formula; case; method; remark; result
m-hafnium(IV) oxide; Ta on the Hf site (Ta_Hf), charge +1, no free-carrier scattering, 1e20 defects/cm³; PBEsol (partly with r²SCAN force constants) + T-matrix and Boltzmann transport; "the same calculation in r2SCAN missed its lab check on dopants that give free carriers; the defect's scattering is probably a little low; the change in the bonds probably reaches beyond the atoms calculated; the host's anharmonic force constants fit less well than usual"; "mean phonon-defect scattering rate τ⁻¹ at a frequency of 1.5 THz 0.20 ns⁻¹; mean phonon-defect scattering rate τ⁻¹ at a frequency of 2 THz 0.72 ns⁻¹; mean phonon-defect scattering rate τ⁻¹ at a frequency of 3 THz 4.5 ns⁻¹; mean phonon-defect scattering rate τ⁻¹ at a frequency of 4 THz 9.6 ns⁻¹; mean phonon-defect scattering rate τ⁻¹ at a frequency of 6 THz 14 ns⁻¹; mean phonon-defect scattering rate τ⁻¹ at a frequency of 8 THz 28 ns⁻¹"
clean MgO(100) surface; O atom (bonded to O and 2 Mg of the surface) of adsorbed atomic O, coverage 0.71 per nm²; PBEsol ΔSCF on r²SCAN+rVV10 geometries; less sure, as electrons probably drifted into a level that the hole pulls down; "O 1s core ionization energy (relative to the vacuum level of the surface with no adsorbate, calibrated using one experimental peak) 535.64 eV; O 1s BE shift from the substrate signal 1.60 eV"
4H-carborundum; O–vacancy defect pair (O_C–V_Si), 4H polytype, charge -1, spin 1/2, on the hexagonal site of C and the quasi-cubic site of Si, about C1 symmetry; PBEsol on HSE06 geometries; -; "N↑ − N↓ summed over all C atoms 0.91 electrons; N↑ − N↓ summed over all O atoms 0.00 electrons; N↑ − N↓ summed over all Si atoms 0.09 electrons"
Si(111):H with one H per top Si; etch step (*Si)SiCl3 + Cl(g) → *Si• + SiCl4(g) (Cl• breaking the last Si-Si back bond), 1.15 nm² cell; RPBE//r²SCAN+rVV10; "not checked against measurements; without the halogen atom's spin-orbit coupling"; "energy of adsorption before the reaction step (negative if bound) -0.23 eV; reaction energy from the separated reactants to the separated products -2.09 eV; reaction energy from the separated reactants to the adsorbed products, before desorption -1.88 eV"